LaCo2B2 [I4/mmm] (+1% uniaxial strain along [001]) was studied in CHGNet 0.3.0 (machine-learned potential), where its energy relative to the unstrained cell equals 0.537 meV/atom and its uniaxial stress, positive in tension equals 1.254 GPa.